(01-12) β-calcium nitride surface by r2SCAN -> surface formation energy 0.91 J m⁻²
monoclinic Rh4Co3FeSi4 [No. 6] by PBEsol -> crystal density 8.92 g/cc, energy relative to competing phases 33 meV atom⁻¹, total density of states (TDOS) at EF 0.85 per eV per atom
triclinic BaSiBi2 [No. 2] by r2SCAN -> crystal density 6.85 g/cc, energy relative to competing phases 103 meV atom⁻¹, E_coh per atom 3.32 eV/atom, total density of states (TDOS) at EF 0.18 per eV per atom
triclinic Fe2Bi2O5 [No. 2] by r2SCAN+U+rVV10 -> crystal density 8.27 g/cc, energy relative to competing phases 77 meV atom⁻¹, total density of states (TDOS) at EF 0.05 per eV per atom
orthorhombic CoMo2As3 [No. 71] by r2SCAN+rVV10 -> atomic volume 14.8 A^3/atom
trigonal SnBiYO6 [No. 150] by r2SCAN+rVV10 -> crystal density 7.16 g/cc, E_coh per atom 5.12 eV/atom
orthorhombic HgLiNaO2 [No. 66] by HSE06 -> calculated smallest direct gap 4.26 eV
orthorhombic ReMoC [No. 33] by r2SCAN -> atomic volume 12.1 A^3/atom
AlF3 [Pm-3m] by the RPA on two polymorphs -> random phase approximation correction to the energy above the starting structure 0.0 meV atom⁻¹, energy above the starting polymorph (RPA) 0.0 meV atom⁻¹, decrease in energy relative to the starting polymorph on applying the RPA 0.0 meV atom⁻¹
NaCu3Te2 [R3m], (01-15) surface by r2SCAN+rVV10 -> surface formation energy 0.39 J m⁻²
tetragonal Ga8PdMn2 [No. 123] by r2SCAN -> bulk elastic modulus 85 GPa
orthorhombic MoHfZnO6 [No. 60] by r2SCAN -> crystal density 7.05 g/cc, energy relative to competing phases 30 meV atom⁻¹, E_coh per atom 5.95 eV/atom
monoclinic VB2O4 [No. 15], double counting: following, bands: r2scan, kelvin: 600 by r2SCAN+DMFT at 600 K, paramagnetic -> calculated energy gap of the paramagnetic state from dynamical mean-field theory 3.5 eV, largest dynamically screened local magnetic moment along a single axis in the paramagnetic phase (DMFT) 2.92 μ_B, largest instantaneous local magnetic moment along one axis from DMFT 2.99 μ_B
orthorhombic Fe2CdTe4 [No. 31] by r2SCAN -> shear modulus 11 GPa, tensile modulus 29 GPa
tetragonal CoAsO4 [No. 109] by r2SCAN+U -> mean Li half-cell voltage on discharge to 1.5 V 3.09 V, specific capacity for lithium down to 1.5 V 406 mAh/g, volumetric change when discharged against lithium to a 1.5 V cut-off 75 %, fraction of the capacity that full reduction of Co could account for 100 %
FeTa3N6 [P-1] by r2SCAN -> formation energy -1.00 eV/atom
(02-21) rhombohedral double perovskite OsCrSr2O6 surface by r2SCAN+U (remark: may be polar) -> surface formation energy 1.52 J m⁻²
monoclinic Pb4Fe3ScO16B4 [No. 14] by r2SCAN+U+rVV10 -> maximum local moment m_max 3.95 μ_B, saturation magnetization 0.16 T, energy by which FM order is favored over the best competing order -25 meV per magnetic atom
CaAu [Cmcm] by r2SCAN -> formation energy -0.85 eV/atom
(310) rutile germania surface [No. 136] by r2SCAN -> surface formation energy 1.41 J m⁻²
tetragonal Y2Ca3Sb4 [No. 92] by PET-MAD, harmonic, on a structure that the potential relaxed and DFT didn't -> lowest zone-center optical phonon frequency (MLIP, imaginary shown as negative) 29 cm^-1, MLIP highest zone-center phonon frequency without the non-analytical correction 220 cm^-1, lowest phonon frequency at cell-doubling wavevectors from a machine-learning potential (negative if imaginary) 24 cm^-1, largest imaginary phonon frequency from a machine-learning potential (given as negative, 0 if none) 0 cm^-1, highest phonon frequency from a machine-learned interatomic potential 226 cm^-1, average phonon frequency from a machine-learning interatomic potential 123 cm^-1
(102) orthorhombic MnVTiZrGe2 surface [No. 26] by r2SCAN -> surface formation energy 1.67 J m⁻²
rhombohedral RuLiO3 [No. 161] by HSE06 -> calculated smallest direct gap 1.81 eV
Tl2Cd3Te4 [Ibam] by HSE06 -> calculated smallest direct gap 1.17 eV, calculated E_gap with SO coupling 0.76 eV